Calculated properties

With r2SCAN, we obtain for a dilute Sr solute in Hf4SiC2 in Cmcm a heat of solution of Sr of 3.00 eV, a heat of solution of Sr at saturation of 3.03 eV and a change of volume by one atom of Sr of 13.7 Å³. Calculations on a dilute Sr impurity in Hf2N3Ti2 in C2/m with r2SCAN yield a heat of solution of Sr of 2.57 eV, a heat of solution of Sr at saturation of 2.57 eV and a change of volume by one atom of Sr of 8.8 Å³. With r2SCAN, we obtain for a dilute Sr impurity in WC-type tantalum mononitride a heat of solution of Sr of 3.79 eV, a heat of solution of Sr at saturation of 5.44 eV and a change of volume by one atom of Sr of 8.6 Å³.